Simulation summary

Compound; Case; Functional; Remark; Energy of the heaped or upright form less the flat-lying form [eV]
a 5-atom Pt cluster on Ir(111); unreacted with the surface; r2SCAN+rVV10; "this method missed its lab check; a larger cell may hold a lower, longer shape"; 0.89
a 2-atom Ir cluster on monolayer WS2; unreacted with the surface; PBEsol; "the same calculation in r2SCAN+rVV10 missed its lab check; rests on an intact structure that is metastable against reacting with the surface; the flat form isn't level"; 0.24
2-atom gold nucleus on the clean AlN(10-10) surface; unreacted on the surface; HSE06+D3(BJ)//r2SCAN+rVV10; the same calculation in r2SCAN+rVV10 missed its lab check; 0.91
4-atom Mo cluster on TiN(111), with a full layer of O in the places of the next N, and H on one O in three; unreacted on the surface; RPBE; "the same calculation in r2SCAN+rVV10 missed its lab check; rests on an intact structure that is metastable against reacting with the surface; an idealized termination"; -0.44
a 5-atom Ti cluster on Cu(100); unreacted with the surface; PBEsol; the same calculation in r2SCAN+rVV10 missed its lab check; 0.19
3-atom silver nucleus on the clean TiC(100) surface; unreacted on the surface; RPBE; the same calculation in r2SCAN+rVV10 missed its lab check; -0.34
Ti_5 on the α-cristobalite SiO2(101) surface, surface F concentration 4.9 nm⁻²; unreacted on the surface; r2SCAN+rVV10; "this method missed its lab check; rests on an intact structure that is metastable against reacting with the surface; its magnetic state differs between methods; the flat form isn't level"; -1.53
3-atom Mo cluster on θ-TaN(0001) with a full layer of NH in the sites of the next N; unreacted on the surface; r2SCAN+rVV10; "this method missed its lab check; rests on an intact structure that is metastable against reacting with the surface; the slab's magnetism may be an artefact; an idealized termination"; -2.05
Cu_2 adsorbed on pristine rutile TiO2(110); unreacted on the surface; HSE06+D3(BJ)//r2SCAN+rVV10; "the same calculation in r2SCAN+rVV10 missed its lab check; the program warned about an electronic state; the heaped form may be barely stable, or a saddle; depends on the slab's thickness"; 1.48
cluster of 4 Al atoms on Al(111); unreacted on the surface; PBEsol; the same calculation in r2SCAN+rVV10 missed its lab check; 0.54
Pd6/Co(0001); unreacted on the surface; r2SCAN+rVV10; "this method missed its lab check; a larger cell may hold a lower, longer shape"; 1.68
supported Rh_6 cluster on bare WC(0001), W-terminated; unreacted on the surface; RPBE; "the same calculation in r2SCAN+rVV10 missed its lab check; a larger cell may hold a lower, longer shape"; 2.34
a 2-atom Ti cluster on graphene; unreacted with the surface; r2SCAN+rVV10; this method missed its lab check; 1.18
a 6-atom Cu cluster on bare β-Si3N4(0001); unreacted with the surface; r2SCAN+rVV10; "this method missed its lab check; the surface is metastable, as it has a lower form"; 0.08
Ni5/Ag(111); unreacted on the surface; RPBE; the same calculation in r2SCAN+rVV10 missed its lab check; -0.24
3-atom In cluster on the bare m-HfO2(-111) surface; unreacted on the surface; PBEsol; "the same calculation in r2SCAN+rVV10 missed its lab check; the heaped form may be barely stable, or a saddle"; 0.55
a 3-atom Ir cluster on bare NiAl(110); unreacted with the surface; RPBE; the same calculation in r2SCAN+rVV10 missed its lab check; 1.63
Sn6/Ta(110); unreacted on the surface; RPBE; the same calculation in r2SCAN+rVV10 missed its lab check; 0.95
a 4-atom Mo cluster on bare ZrN(100); unreacted with the surface; r2SCAN+rVV10; this method missed its lab check; 2.28
6-atom silver nucleus on the clean TaC(100) surface; unreacted on the surface; PBEsol; the same calculation in r2SCAN+rVV10 missed its lab check; -0.10
6-atom aluminum nucleus on the clean GaN(10-10) surface; unreacted on the surface; r2SCAN+rVV10; "this method missed its lab check; a larger cell may hold a lower, longer shape; the flat form isn't level"; 0.84
4-atom titanium nucleus on the clean MgO(100) surface; unreacted on the surface; HSE06+D3(BJ)//r2SCAN+rVV10; the same calculation in r2SCAN+rVV10 missed its lab check; 1.12
Rh5/Pt(111); unreacted on the surface; r2SCAN+rVV10; "this method missed its lab check; includes a change of the slab's own moment"; 0.87
Ir3 adsorbed on single-layer 1T-PtSe2; unreacted on the surface; rev-vdW-DF2; "the same calculation in r2SCAN+rVV10 missed its lab check; rests on an intact structure that is metastable against reacting with the surface; the flat form isn't level"; -0.09
a 3-atom Pd cluster on monolayer WSe2; unreacted with the surface; r2SCAN+rVV10; this method missed its lab check; 0.94
Cu_5/ML-MoSe2 (ML = monolayer); unreacted on the surface; PBEsol; the same calculation in r2SCAN+rVV10 missed its lab check; 0.06
Cu_3 on H-terminated Si(100)-(2×1), one H per dimer atom; unreacted on the surface; PBEsol; "the same calculation in r2SCAN+rVV10 missed its lab check; rests on an intact structure that is metastable against reacting with the surface; the flat form isn't level"; 0.58
Au_2 on one layer of hexagonal BN (h-BN); unreacted on the surface; HSE06+D3(BJ)//r2SCAN+rVV10; the same calculation in r2SCAN+rVV10 missed its lab check; -0.49
Al_5 cluster on the bare buckled-dimer Ge(100) surface in its p(2×2) cell; unreacted on the surface; rev-vdW-DF2; "the same calculation in r2SCAN+rVV10 missed its lab check; a much lower form may have been missed; rests on an intact structure that is metastable against reacting with the surface; the flat form isn't level"; 1.25
Mo3 adsorbed on single-layer 1T-SnS2; unreacted on the surface; r2SCAN+rVV10; "this method missed its lab check; a much lower form may have been missed; rests on an intact structure that is metastable against reacting with the surface; the flat form isn't level"; 1.71
Au_3 cluster adsorbed on a freestanding MoS2 monolayer with a top-side S vacancy concentration of 1/16; unreacted on the surface; rev-vdW-DF2; "the same calculation in r2SCAN+rVV10 missed its lab check; the flat form isn't level"; -0.27
Au6/W(110); unreacted on the surface; RPBE; "the same calculation in r2SCAN+rVV10 missed its lab check; a larger cell may hold a lower, longer shape"; 0.53